Computed values

According to DFT (r2SCAN), AlSnF5 (space group P21) has a density of 4.25 g/cm3, a formation energy ΔEcp relative to the most competing phases of 34 meV per atom and a cohesive energy of the solid of 4.81 eV atom⁻¹. At the r²SCAN+rVV10 level, Li2CeBr2Cl4 (space group C2/m) shows a cell volume per atom of 24.6 A^3/atom.